{"formula": "monoclinic K2NaPmBr6", "sg": "P21/c, no. 14", "xc": "r2SCAN+rVV10", "density-of-states mass of conduction electrons [mₑ]": 11, "Nc at 300 K [cm⁻³]": 9.1e+20, "energy of the next conduction band above the lowest one [eV]": 0.00, "mh [mₑ]": 5.0, "m*_DOS,h [mₑ]": 4.7, "Nv at 300 K [cm⁻³]": 2.6e+20}
{"formula": "orthorhombic AgCrSnSe3", "sg": "Cmcm, no. 63", "xc": "r2SCAN", "density-of-states mass of conduction electrons [mₑ]": 4.2, "Nc at 300 K [cm⁻³]": 2.2e+20, "ΔE to next CB (same spin) [eV]": 0.00, "mh [mₑ]": 1.1, "m*_DOS,h [mₑ]": 1.5, "Nv at 300 K [cm⁻³]": 4.7e+19}
{"formula": "tetragonal KMnTe2", "sg": "I-4m2, no. 119", "xc": "r2SCAN+rVV10", "net magnetic moment μ [Bohr magnetons per atom]": 1.0}
{"formula": "monoclinic Cu2SiS3", "sg": "Cc", "xc": "r2SCAN", "me* [mₑ]": 0.33}
{"formula": "LaPtAl3", "sg": "Pnma", "xc": "r2SCAN", "volume per atom [A^3/atom]": 20}
{"formula": "monoclinic RbNa2Tl3Cl6", "sg": "C2/m, no. 12", "xc": "r2SCAN+rVV10", "density-of-states mass of conduction electrons [mₑ]": 2.1, "Nc at 300 K [cm⁻³]": 7.7e+19, "energy of the next conduction band above the lowest one [eV]": 0.25, "mh [mₑ]": 2.3, "m*_DOS,h [mₑ]": 2.4, "Nv at 300 K [cm⁻³]": 9.4e+19}
{"formula": "tetragonal TiIr4Zn2Ga", "sg": "P4/mmm, no. 123", "case": "193Ir Mössbauer effect", "xc": "r2SCAN", "chemical isomer shift of Ir relative to iridium metal [mm/s]": -0.58}
{"formula": "triclinic C30H18N4", "sg": "P-1, no. 2", "xc": "r2SCAN+rVV10", "formation energy [eV per atom]": 0.1}